Calculated properties

Formula & System & Theory & Remark & Result \\
\hline
a-Ga-Zn-O (cation ratio Ga:Zn = 1:5) & Zn atom (bonded to 4 O; 3.64 Å from the defect) at an O vacancy (charge +2; the missing O was bonded to 1 Ga and 2 Zn; nearest metals Zn at 2.0 Å, Zn at 2.7 Å, Ga at 2.7 Å, Zn at 2.8 Å and Zn at 3.0 Å) & HSE06 on r2SCAN geometries & such values missed their lab check; a learned potential made the glass; includes a lasting rearrangement of the glass; the sign means little, as η is near 1 & quadrupole coupling C_Q of ⁶⁷Zn -12.2 MHz \\
a-In-Zn-O (cation ratio In:Zn = 1:5) & Zn atom (bonded to 3 O; to 4 O without the defect; 3.51 Å from the defect) at an O vacancy holding one H (charge -1; as H on metal; the missing O was bonded to 1 In and 3 Zn; nearest metals Zn at 1.9 Å, Zn at 2.0 Å, Zn at 2.1 Å, In at 2.6 Å and Zn at 3.1 Å) & HSE06 on r2SCAN geometries & such values missed their lab check; a learned potential made the glass; metals trap two of the electrons, and in HSE06 such forms are almost never as stable as charge +1 & quadrupole coupling C_Q of ⁶⁷Zn 13.6 MHz \\
a-Ga-Zn-O (cation ratio Ga:Zn = 1:2) & Zn atom (bonded to 5 O at 2.00 to 2.10 Å), defect-free, melt-quenched sample 3 & r²SCAN & such values missed their lab check; a learned potential made the glass & quadrupole coupling C_Q of ⁶⁷Zn 19.6 MHz; field-gradient asymmetry η 0.45 \\
a-In-Zn-O (cation ratio In:Zn = 1:2) & Zn atom (bonded to 4 O; 2.42 Å from the defect) at interstitial H (charge -1; as H on metal; nearest metals Zn at 1.6 Å, In at 2.2 Å, Zn at 2.4 Å, In at 3.1 Å and Zn at 3.1 Å) & LAK on r2SCAN geometries & such values missed their lab check; a learned potential made the glass; usually not the lowest form at this charge & quadrupole coupling C_Q of ⁶⁷Zn -18.2 MHz \\